Calculated properties

Within HSE06 on r2SCAN geometries, an O atom (bonded to 2 In and 2 Zn; 3.85 Å from the defect) at an O vacancy (charge 0; the missing O was bonded to 2 In and 2 Ga; nearest metals Ga at 1.5 Å, Ga at 1.9 Å, In at 2.4 Å, In at 2.5 Å and Zn at 3.5 Å) in amorphous In-Ga-Zn oxide (In:Ga:Zn = 4:2:3) (remark: such values missed their lab check; a learned potential made the glass; it may ionize in a larger cell) is found to have a ¹⁷O C_Q of -2.09 MHz.

Within r2SCAN meta-GGA, an O atom (bonded to 2 In and 1 Ga; 2.88 Å from the defect) at interstitial H (charge -1; as a hydroxyl; nearest metals Zn at 2.4 Å, Ga at 2.4 Å, Ga at 2.8 Å, Ga at 3.4 Å and Ga at 3.6 Å) in amorphous InGaZnO4 (cooled at 270 K/ps) (remark: such values missed their lab check; a learned potential made the glass; metals trap two of the electrons, and in HSE06 such forms are almost never as stable as charge +1; includes a lasting rearrangement of the glass) is found to have a ¹⁷O C_Q of 5.99 MHz and a η (EFG) of 0.31.

An O atom (bonded to 1 In and 3 Zn; 3.69 Å from the defect) at interstitial H (charge +1; as a hydroxyl; nearest metals Zn at 2.5 Å, Zn at 2.5 Å, Zn at 2.6 Å, Zn at 2.6 Å and Zn at 2.6 Å) in In-Zn-O in the amorphous phase (In:Zn at. ratio 1:3) was studied in r2SCAN meta-GGA (remark: such values missed their lab check; a learned potential made the glass; includes a lasting rearrangement of the glass), where its ¹⁷O C_Q equals 2.36 MHz and its η (EFG) equals 0.66.

Within r2SCAN meta-GGA, an O atom (bonded to 3 Ga; 3.26 Å from the defect) at an O vacancy holding one H (charge +1; as H on metal; the missing O was bonded to 3 Ga; nearest metals Ga at 1.9 Å, Ga at 2.2 Å, Ga at 2.3 Å, Ga at 3.3 Å and Ga at 3.7 Å) in glassy Ga₂O₃ (remark: such values missed their lab check; a learned potential made the glass) is found to have a ¹⁷O C_Q of 4.79 MHz and a η (EFG) of 0.20.

An O atom (bonded to 2 Ga and 1 Zn at 1.82 to 2.06 Å) in Ga-Zn-O in the amorphous phase (Ga:Zn at. ratio 2:1) (quenched structure 2, no defects) was studied in HSE06 on r2SCAN geometries (remark: such values missed their lab check; a learned potential made the glass), where its ¹⁷O C_Q equals 5.56 MHz.

Within r2SCAN meta-GGA, an O atom (bonded to 2 In and 2 Zn; 3.64 Å from the defect) at an O vacancy (charge 0; the missing O was bonded to 3 In and 1 Zn; nearest metals In at 1.7 Å, Zn at 1.8 Å, In at 2.2 Å, In at 3.0 Å and In at 3.3 Å) in amorphous In-Zn oxide (In:Zn = 2:1) (remark: such values missed their lab check; a learned potential made the glass; it may ionize in a larger cell) is found to have a ¹⁷O C_Q of 1.95 MHz and a η (EFG) of 0.76.

An O atom (bonded to 2 In and 2 Ga at 1.84 to 2.41 Å) in In-Ga-O in the amorphous phase (In:Ga at. ratio 3:1) (quenched structure 4, no defects) was studied in LAK on r2SCAN geometries (remark: such values missed their lab check; a learned potential made the glass), where its ¹⁷O C_Q equals -3.23 MHz.

An O atom (bonded to 4 In at 2.16 to 2.26 Å) in amorphous In-Ga-Zn oxide (In:Ga:Zn = 4:1:1) (defect-free, quenched sample 2) was studied in r2SCAN meta-GGA (remark: such values missed their lab check; a learned potential made the glass), where its ¹⁷O C_Q equals 1.88 MHz and its η (EFG) equals 0.71.

Within LAK on r2SCAN geometries, an O atom (bonded to 3 In; 3.29 Å from the defect) at an O vacancy (charge +2; the missing O was bonded to 2 In, 1 Ga and 1 Zn; nearest metals Ga at 1.7 Å, Zn at 2.1 Å, In at 2.4 Å, In at 2.5 Å and In at 3.5 Å) in amorphous oxide with a metal composition of In:Ga:Zn = 2:3:1 (remark: such values missed their lab check; a learned potential made the glass; includes a lasting rearrangement of the glass) is found to have a ¹⁷O C_Q of -4.24 MHz.

Within HSE06 on r2SCAN geometries, an O atom (bonded to 1 In, 1 Ga and 1 Zn; 3.52 Å from the defect) at interstitial H (charge -1; as a hydroxyl; nearest metals Zn at 2.3 Å, In at 2.5 Å, Ga at 2.6 Å, In at 2.8 Å and In at 3.4 Å) in amorphous In-Ga-Zn oxide (In:Ga:Zn = 3:2:1) (remark: such values missed their lab check; a learned potential made the glass; it may ionize in a larger cell; metals trap two of the electrons, and in HSE06 such forms are almost never as stable as charge +1) is found to have a ¹⁷O C_Q of -5.55 MHz.

Within HSE06 on r2SCAN geometries, an O atom (bonded to 1 In, 1 Ga and 2 Zn; 2.99 Å from the defect) at an O vacancy holding one H (charge -1; as H on metal; the missing O was bonded to 3 In and 1 Ga; nearest metals Ga at 1.7 Å, In at 2.4 Å, In at 2.6 Å, In at 2.9 Å and In at 3.4 Å) in amorphous oxide with a metal composition of In:Ga:Zn = 3:1:1 (remark: such values missed their lab check; a learned potential made the glass; it may ionize in a larger cell; metals trap two of the electrons, and in HSE06 such forms are almost never as stable as charge +1; includes a lasting rearrangement of the glass) is found to have a ¹⁷O C_Q of -2.73 MHz.

An O atom (bonded to 2 In and 1 Zn; 3.00 Å from the defect) at interstitial H (charge -1; as a hydroxyl; nearest metals Zn at 2.3 Å, Ga at 2.4 Å, In at 2.6 Å, In at 2.6 Å and In at 2.9 Å) in amorphous In-Ga-Zn oxide (In:Ga:Zn = 10:1:1) was studied in LAK on r2SCAN geometries (remark: such values missed their lab check; a learned potential made the glass; it may ionize in a larger cell; metals trap two of the electrons, and in HSE06 such forms are almost never as stable as charge +1; includes a lasting rearrangement of the glass), where its ¹⁷O C_Q equals 4.56 MHz.